Computed values

Q: What does rev-vdW-DF2 give for the band of the bend of OH bonded to Hf and Si (one mode per cell) at the reacting site after the step O-HfCl3* + iPrOH → O-HfCl2(OiPr)* + HCl (earlier: HfCl4 binds at O-H and loses Cl as HCl) on α-cristobalite SiO2(101) with 4.9 single silanols per nm² (1.6 nm² cell) (remark: such values missed their lab check in r2SCAN+rVV10; the product may have lower forms)?
A: The harmonic vibrational frequency is 1089 cm⁻¹.

Task: estimate the PBEsol ΔSCF on r2SCAN+rVV10 geometries result for an N atom (in C2H6N; bonded to 2 C, and to 2 Zn of the surface) of the adsorbed product of the step Zr(NMe2)4 → Zr(NMe2)3* + NMe2* on ZnO(10-10) (wurtzite, clean surface) (adsorbed at an areal density of 0.75/nm²) (remark: not checked against measurements; the product may have lower forms).
Answer: ΔBE(N 1s) relative to N bound to 2 C and Zr in Zr(NMe2)4(g) 0.34 eV

Q: What does HSE06 ΔSCF on r2SCAN geometries give for Al on Si's site next to Cl on C's site in 4H-SiC [P63mc] (4H polytype, charge 0, on the Si site with 4 C at 1.89 to 1.90 Å and the C site with 4 Si at 1.88 to 1.90 Å, atom: Al with 3 C at 1.91 Å and 1 Cl at 2.28 Å, part of the defect) (remark: such values missed their lab check, which had only other elements)?
A: The Al 2p core-level shift with respect to Al_Si in the -1 charge state is 1.39 eV.

Task: estimate the HSE06 result for the complex formed by a substitutional Mg impurity at the B site and a substitutional Mg impurity at the B site in c-BN (charge 0, spin 1, about C2v symmetry, nucleus: Mg with 4 N at 1.81 to 1.86 Å, part of the defect, 1.86 Å from the atom with the most spin, mean of 2 alike) (remark: probably depends on the cell's size; the isotropic part lacks core polarization).
Answer: ²⁵Mg isotropic hyperfine coupling constant 5.35 MHz and b(²⁵Mg) = (A∥ − a)/2 -0.70 MHz